First-principles data

(010) Sc3NiZn2 surface (Cmmm, #65), 13.7-Å-thick slab
functional: hybrid DFT (HSE06)
remark: doubtful
near-Fermi-level density of states (DOS, window half-width ≈ 0.2 eV): 0.474 states/eV per atom

SrCuAs (P63/mmc, #194)
functional: DFT-PBEsol
near-Fermi-level density of states (DOS, window half-width ≈ 0.2 eV): 0.111 states/eV per atom

Ru2Ir2CuAl3 (R-3m, #166)
functional: DFT-PBEsol
near-Fermi-level density of states (DOS, window half-width ≈ 0.2 eV): 0.675 states/eV per atom

TaRuCo (P63/mmc), (10-10) surface, 7.3 Å film
functional: DFT (r2SCAN)
near-Fermi-level density of states (DOS, window half-width ≈ 0.2 eV): 0.475 states/eV per atom
electron spin polarization in an energy window around EF: -23.93 %
maximum site-projected spin moment: 1.443 μ_B

Ti2Fe3Pt4 (C2/m), (001) surface, 7.7 Å film
functional: PBEsol+SOC
near-Fermi-level density of states (DOS, window half-width ≈ 0.2 eV): 0.934 states/eV per atom
maximum site-projected spin moment: 2.943 μ_B
magnitude of the largest atomic orbital magnetic moment: 0.083 μ_B

(001) NbMoSi surface (Pnma, #62), 12.0-Å-thick slab
functional: r²SCAN+rVV10
near-Fermi-level density of states (DOS, window half-width ≈ 0.2 eV): 0.751 states/eV per atom

(101) PtAuSn4 surface (P4/mmm, #123), 3.8-Å-thick slab
functional: AM05
remark: doubtful
near-Fermi-level density of states (DOS, window half-width ≈ 0.2 eV): 0.605 states/eV per atom

(001) LaAgZn2 surface (Pnma, #62), 5.1-Å-thick slab
functional: DFT (r2SCAN)
near-Fermi-level density of states (DOS, window half-width ≈ 0.2 eV): 0.847 states/eV per atom